{"compound": "NaLiBr2", "space_group": "P4/mmm", "method": "PBE", "energy of mixing from NaBr and LiBr in the Fm-3m structure [meV/atom]": 29.99}